Within DFT (PBEsol), VRhAu (space group I4mm) is found to have an E_f of -0.17 eV atom⁻¹.

Within DFT (r2SCAN), BeZn₃S₄ (space group P4̄3m, No. 215) is found to have an E_f of -1.03 eV atom⁻¹.

Ta2Ir3Co3 (space group Pm) was studied in DFT (r2SCAN), where its E_f equals -0.40 eV atom⁻¹.

Within DFT (PBEsol), NbRuIr₂ (space group P4/mmm, No. 123) is found to have an E_f of -0.51 eV atom⁻¹.